Within r²SCAN, interstitial H in a stack of orthorhombic Hf0.5Zr0.5O2 between TiN(111) electrodes (embedded 2.6 Å in the electrode at interface 1, 6.3×10¹³ cm⁻²) (remark: one site in one model) is found to have a shortest bond length of the H atom, to Ti of 1.74 Å and a Bader charge of the H atom of -0.41 e.